{"formula": "monoclinic CdCsLiO2", "sg": "C2/m, No. 12", "xc": "r2SCAN+SOC", "SOC-induced valence-band spin splitting [meV]": 0.00, "valence-band linear Rashba/Dresselhaus spin-splitting coefficient [eV Å]": 0.00, "SOC-induced conduction-band spin splitting [meV]": 0.00, "linear spin-splitting coefficient of the conduction band [eV Å]": 0.00}
{"formula": "trigonal F6LiTlZr", "sg": "P-31c, No. 163", "xc": "r2SCAN+SOC", "SOC-induced valence-band spin splitting [meV]": 0.00, "valence-band linear Rashba/Dresselhaus spin-splitting coefficient [eV Å]": 0.00, "SOC-induced conduction-band spin splitting [meV]": 0.00, "linear spin-splitting coefficient of the conduction band [eV Å]": 0.00}
{"formula": "tetragonal Li2PbPd2Sc2Sn", "sg": "P-4m2, No. 115", "xc": "r2SCAN+SOC", "SOC-induced valence-band spin splitting [meV]": 6, "SOC-induced conduction-band spin splitting [meV]": 10, "linear spin-splitting coefficient of the conduction band [eV Å]": 0.24}
{"formula": "hexagonal AgF", "sg": "P63/mcm, No. 193", "xc": "r2SCAN+SOC", "SOC-induced valence-band spin splitting [meV]": 0.00, "valence-band linear Rashba/Dresselhaus spin-splitting coefficient [eV Å]": 0.00, "SOC-induced conduction-band spin splitting [meV]": 0.00, "linear spin-splitting coefficient of the conduction band [eV Å]": 0.00}
{"formula": "B6As", "sg": "R-3m", "xc": "r2SCAN+SOC", "SOC-induced valence-band spin splitting [meV]": 0.00, "valence-band linear Rashba/Dresselhaus spin-splitting coefficient [eV Å]": 0.00, "SOC-induced conduction-band spin splitting [meV]": 0.00, "linear spin-splitting coefficient of the conduction band [eV Å]": 0.00}
{"formula": "orthorhombic GeNaO5Sb", "sg": "Pna21, No. 33", "xc": "r2SCAN+SOC", "SOC-induced valence-band spin splitting [meV]": 0.00, "SOC-induced conduction-band spin splitting [meV]": 0.00}
{"formula": "Hg3Se2F2", "sg": "I213", "xc": "r2SCAN+SOC", "SOC-induced valence-band spin splitting [meV]": 21, "valence-band linear Rashba/Dresselhaus spin-splitting coefficient [eV Å]": 0.15, "SOC-induced conduction-band spin splitting [meV]": 0.00}
{"formula": "rhombohedral Ag3As2Fr3", "sg": "R-3m, No. 166", "xc": "r2SCAN+SOC", "SOC-induced valence-band spin splitting [meV]": 0.00, "valence-band linear Rashba/Dresselhaus spin-splitting coefficient [eV Å]": 0.00, "SOC-induced conduction-band spin splitting [meV]": 0.00, "linear spin-splitting coefficient of the conduction band [eV Å]": 0.00}
{"formula": "monoclinic Ag2O6PV", "sg": "C2/m, No. 12", "xc": "r2SCAN+SOC", "SOC-induced valence-band spin splitting [meV]": 0.00, "valence-band linear Rashba/Dresselhaus spin-splitting coefficient [eV Å]": 0.00, "SOC-induced conduction-band spin splitting [meV]": 0.00, "linear spin-splitting coefficient of the conduction band [eV Å]": 0.00}
{"formula": "Rb2CoH5", "sg": "P4/mmm", "xc": "r2SCAN+SOC", "SOC-induced valence-band spin splitting [meV]": 0.00, "valence-band linear Rashba/Dresselhaus spin-splitting coefficient [eV Å]": 0.00, "SOC-induced conduction-band spin splitting [meV]": 0.00, "linear spin-splitting coefficient of the conduction band [eV Å]": 0.00}
{"formula": "orthorhombic CaF6Sr2", "sg": "Immm, No. 71", "xc": "r2SCAN+SOC", "SOC-induced valence-band spin splitting [meV]": 0.00, "valence-band linear Rashba/Dresselhaus spin-splitting coefficient [eV Å]": 0.00, "SOC-induced conduction-band spin splitting [meV]": 0.00, "linear spin-splitting coefficient of the conduction band [eV Å]": 0.00}
{"formula": "SrCaYBiO6", "sg": "P-4n2", "xc": "r2SCAN+SOC", "SOC-induced valence-band spin splitting [meV]": 0.00, "SOC-induced conduction-band spin splitting [meV]": 0.00}
{"formula": "tetragonal Ag2AlSbTe4", "sg": "I-4, No. 82", "xc": "r2SCAN+SOC", "SOC-induced valence-band spin splitting [meV]": 200, "SOC-induced conduction-band spin splitting [meV]": 64, "linear spin-splitting coefficient of the conduction band [eV Å]": 0.58}
{"formula": "triclinic Cl2OSi", "sg": "P-1, No. 2", "xc": "r2SCAN+SOC", "SOC-induced valence-band spin splitting [meV]": 0.00, "valence-band linear Rashba/Dresselhaus spin-splitting coefficient [eV Å]": 0.00, "SOC-induced conduction-band spin splitting [meV]": 0.00, "linear spin-splitting coefficient of the conduction band [eV Å]": 0.00}
{"formula": "orthorhombic F8PoRa2", "sg": "Imm2, No. 44", "xc": "r2SCAN+SOC", "SOC-induced valence-band spin splitting [meV]": 16, "SOC-induced conduction-band spin splitting [meV]": 18, "linear spin-splitting coefficient of the conduction band [eV Å]": 0.22}
{"formula": "Rb2KTlCl4", "sg": "P2/m", "xc": "r2SCAN+SOC", "SOC-induced valence-band spin splitting [meV]": 0.00, "valence-band linear Rashba/Dresselhaus spin-splitting coefficient [eV Å]": 0.00, "SOC-induced conduction-band spin splitting [meV]": 0.00, "linear spin-splitting coefficient of the conduction band [eV Å]": 0.00}
{"formula": "monoclinic FHgNaO4S", "sg": "C2/c, No. 15", "xc": "r2SCAN+SOC", "SOC-induced valence-band spin splitting [meV]": 0.00, "valence-band linear Rashba/Dresselhaus spin-splitting coefficient [eV Å]": 0.00, "SOC-induced conduction-band spin splitting [meV]": 0.00, "linear spin-splitting coefficient of the conduction band [eV Å]": 0.00}
{"formula": "trigonal Br6GeRbSc", "sg": "P312, No. 149", "xc": "r2SCAN+SOC", "SOC-induced valence-band spin splitting [meV]": 92, "SOC-induced conduction-band spin splitting [meV]": 7}
{"formula": "orthorhombic CaF6Hf", "sg": "Cmme, No. 67", "xc": "r2SCAN+SOC", "SOC-induced valence-band spin splitting [meV]": 0.00, "valence-band linear Rashba/Dresselhaus spin-splitting coefficient [eV Å]": 0.00, "SOC-induced conduction-band spin splitting [meV]": 0.00, "linear spin-splitting coefficient of the conduction band [eV Å]": 0.00}
{"formula": "tetragonal H5Na3Zn", "sg": "I4/mcm, No. 140", "xc": "r2SCAN+SOC", "SOC-induced valence-band spin splitting [meV]": 0.00, "valence-band linear Rashba/Dresselhaus spin-splitting coefficient [eV Å]": 0.00, "SOC-induced conduction-band spin splitting [meV]": 0.00, "linear spin-splitting coefficient of the conduction band [eV Å]": 0.00}
{"formula": "monoclinic C18H14ClNO3", "sg": "P21, No. 4", "xc": "r2SCAN+SOC", "SOC-induced valence-band spin splitting [meV]": 0.00, "SOC-induced conduction-band spin splitting [meV]": 0.00}
{"formula": "monoclinic Ce2NaRb3S6", "sg": "C2/m, No. 12", "xc": "r2SCAN+SOC", "SOC-induced valence-band spin splitting [meV]": 0.00, "valence-band linear Rashba/Dresselhaus spin-splitting coefficient [eV Å]": 0.00, "SOC-induced conduction-band spin splitting [meV]": 0.00, "linear spin-splitting coefficient of the conduction band [eV Å]": 0.00}
{"formula": "orthorhombic Ag8GeS6", "sg": "Pmn21, No. 31", "xc": "r2SCAN+SOC", "SOC-induced valence-band spin splitting [meV]": 70, "valence-band linear Rashba/Dresselhaus spin-splitting coefficient [eV Å]": 1.1, "SOC-induced conduction-band spin splitting [meV]": 0.00}
{"formula": "triclinic C18H34N4O10U", "sg": "P-1, No. 2", "xc": "r2SCAN+SOC", "SOC-induced valence-band spin splitting [meV]": 0.00, "valence-band linear Rashba/Dresselhaus spin-splitting coefficient [eV Å]": 0.00, "SOC-induced conduction-band spin splitting [meV]": 0.00, "linear spin-splitting coefficient of the conduction band [eV Å]": 0.00}